| crystal | case | functional | remark | result |
|---|---|---|---|---|
| silicon dangling bond (three carbon neighbors) with added bromine near the interface between SiO2 and the polar faces of 4H-SiC | in the 4H-SiC, 0.8 Å away from interface 1 with SiO2, Si face (0001) | HSE06 hybrid DFT | one site in one model; shallow levels aren't counted; a lower structure may be missing; its depth differs with its charge | thermodynamically stable charge state over the entire 4H-SiC band gap 0.00 e |
| SiO2/Si3N4 | O atom (bonded to 3 Si at 1.78 to 1.92 Å; 4.4 Å from the defect's centre; 1.7 Å into the amorphous SiO2 from the interface) at an O vacancy (charge +2; 5.2 Å into the amorphous SiO2 from the interface) in a stack | HSE06 hybrid DFT | one small model of the interface | ground-state IAO charge of O -0.82 e |
| 4H-SiC | As(Si)–Ti(Si) pair, 4H polytype, charge 0, spin 1/2, on the hexagonal site of Si and the quasi-cubic site of Si, about Cs symmetry, nucleus: As with 4 C at 1.89 to 1.94 Å, part of the defect, 3.2 Å from the atom with the most spin | HSE06 hybrid DFT | the isotropic part lacks core polarization; in a test radical the isotropic part was over 25% off the all-electron value | smallest-magnitude principal value of the ⁷⁵As hyperfine tensor 264 MHz; ⁷⁵As hyperfine principal component A2 (ordered by magnitude) 269 MHz; largest-magnitude principal value of the ⁷⁵As hyperfine tensor 285 MHz |
| chlorinated α-Al2O3(0001), with 5.1 terminal Cl and 5.1 bridging OH per nm² | surface O atom (bonded to 3 Al, and to Zn of the adsorbate; 2.7 Å below the adsorbate-free surface's top heavy atom; one of 2 alike) beside the adsorbed product of the step O-H* + ZnEt2 → O-ZnEt* + C2H6, coverage 0.73 per nm² | r2SCAN+rVV10 | the product may have lower forms | min. O-Al bond distance 1.79 Å; maximum O–Al bond length 1.98 Å; O–Zn(ads) bond length 2.14 Å |
| hydroxylated monoclinic HfO2(-111), with 2.3 terminal OH and 2.3 bridging OH per nm² | surface O atom (bonded to 3 Hf, and to Hf of the adsorbate; 1.3 Å below the adsorbate-free surface's top heavy atom) beside the adsorbed product of the step O-Hf(NMe2)3* + O → O-Hf(NMe2)2(NMeCH2)* + OH (earlier: Hf(NMe2)4 binds at O-H and loses NMe2 as HNMe2), coverage 0.76 per nm² | r2SCAN on r2SCAN+rVV10 geometries | the product may have lower forms | Bader atomic charge q(O) in the electronic ground state -1.37 e; final-state partial charge on O from Bader analysis, including the charge of the core hole -0.84 e |
| aqueous-phase H2O2 oxidation of the Si-H bond in SiH(OH)2-H | extra explicit H2O: 3, etchant: 1 mol/L, mechanism: one-step oxidation | B3LYP-D4/C-PCM | this method missed its lab check | Gibbs free energy increase at 25 °C between the two points that define the ωB97M-V barrier 111.0 kJ mol⁻¹ |
| interstitial O in non-crystalline In-Zn oxide of metal ratio In:Zn = 2:1 | at a site where it sits at charge 0 as a peroxide ion, one O bonded to In at 2.21, 2.27 and 2.27 Å, the other O to In at 2.09, 2.36 and 2.64 Å | HISS | a learned potential made the glass; not checked against measurements, and a related check on crystals missed; a single hole may be bound too weakly; one site in one model; includes a lasting rearrangement of the glass | effective correlation energy U_eff -1.17 eV |
| aqueous reduction [WO2F4]²⁻ + H⁺ + e⁻ → [WOF4(OH)]²⁻ | - | r2SCAN-D4/SMD//B3LYP-D4 with no outer waters | the same calculation in ωB97M-V/SMD missed its lab check; the method's mean absolute error on like measurements is 0.26 V | E° vs SHE -0.84 V |
| Si | point defect W(Si), q = -1, 1 unpaired spin, defect density 1e20 cm⁻³, without phonon-carrier scattering | r2SCAN + T-matrix and Boltzmann transport | this method missed its lab check on dopants that give free carriers; leaves out scattering by the defect's spin or reorientation; sensitive to a small gap between the defect's levels | mean phonon-defect scattering rate τ⁻¹ at a frequency of 1 THz 1.3 ns⁻¹; mean phonon-defect scattering rate τ⁻¹ at a frequency of 1.5 THz 13 ns⁻¹; mean phonon-defect scattering rate τ⁻¹ at a frequency of 2 THz 310 ns⁻¹; mean phonon-defect scattering rate τ⁻¹ at a frequency of 3 THz 96 ns⁻¹; mean phonon-defect scattering rate τ⁻¹ at a frequency of 4 THz 140 ns⁻¹; mean phonon-defect scattering rate τ⁻¹ at a frequency of 6 THz 120 ns⁻¹ |
| Si-H bond oxidation by aqueous ClO⁻ (SiGe cluster model SiH(GeH3)2-H) | reactants plus 3 explicit H2O, etchant conc. 1 M, multistep oxidative route | PBE0-D3(BJ)/SMD//B3LYP-D4 | this method missed its lab check; only the oxidant's O transfer was searched, and its Cl transfer may be much faster | free energy of activation ΔG_act (25 °C, max. rise from reactants or any prior minimum) 78.1 kJ mol⁻¹; log10 of the per-bond transition state theory rate in s⁻¹ at 25 °C in 1 M etchant -0.9 |
| diffusion of the interstitial H along the coincidence interface of tetragonal MoSi2(110) with TiN(001) | 6:12 coincidence cell, rotation angle 1.7°, TiN strained by 2.7% and -3.8% | r2SCAN meta-GGA | this method missed its lab check; an idealized interface | energy barrier to migration along [-111] 0.83 eV; Em in the plane, perpendicular to [-111] 0.83 eV; lowest activation energy for migration along the boundary minus that in the bulk 0.47 eV; migration barrier in the easiest direction minus the bulk's, plus the segregation energy -0.56 eV |
| AlN | V(Al)–V(N) pair, total magnetization (μB): 0 for q = +2, 1 for q = +1 | HISS | the spin is unsure; may be a broken-symmetry spin state; from an extrapolated curve; such barriers missed their lab check, and real ones can be far lower | classical barrier for hole capture at charge state +1 (configuration-coordinate diagram) 0.24 eV |
| AlCl3 on the (101) face of Al/Cu-terminated θ-CuAl2 | - | detailed balance with unit sticking on RPBE//rev-vdW-DF2 | the same calculation in rev-vdW-DF2 missed its lab check on binding energies | log10 k_des (s⁻¹) at 200 °C 8.4; log10 k_des (s⁻¹) at 300 °C 9.7; log10 k_des (s⁻¹) at 400 °C 10.6 |
| Si-doped 2H-WSe2 (P63/mmc) with 2.08% of Se sites substituted (6.7×10²⁰ cm⁻³) | layered crystal in bulk form, neutral dopant superlattice, r2SCAN+rVV10 cell parameters of the undoped host, SOC excluded | HSE06 on r2SCAN+rVV10 geometries | not checked against measurements | calculated Eg (undoped host) 1.497 eV |
| F at a subsurface interstitial site of Ru(10-11) | 1.5 F/nm², most stable site at depth ≤ 2.15 Å | BEEF-vdW on rescaled rev-vdW-DF2 geometries | the same calculation in rev-vdW-DF2 missed its lab check on pure metals | absorption energy E_abs of F referenced to HF(g) − 1/2 H2(g) (negative when exothermic) 5.97 eV; ΔE relative to on-surface F 6.50 eV |
| interstitial H near the Al2O3/Ge(001) interface | 6.8 Å into the Ge from interface 2, lower (001) face of Ge against Al2O3, bonded to 2 Ge at charge +1 and to 1 Ge at charge -1 | HSE06 hybrid DFT | one site in one model; a metastable level; not converged with the cell's size; this method missed its lab check | Fermi energy relative to the Ge VBM at which charge states +1 and 0 are equally stable 0.43 eV; separation of the Ge conduction-band bottom from the +1/0 charge-state transition level, E_CBM − ε 0.24 eV; (+1/0) charge transition level above the VBM of amorphous Al2O3 2.68 eV; separation between the amorphous Al2O3 conduction-band edge and the +1/0 trap level, EC − Et 2.76 eV; Fermi energy relative to the Ge VBM at which charge states 0 and -1 are equally stable 0.27 eV; separation of the Ge conduction-band bottom from the 0/-1 charge-state transition level, E_CBM − ε 0.39 eV |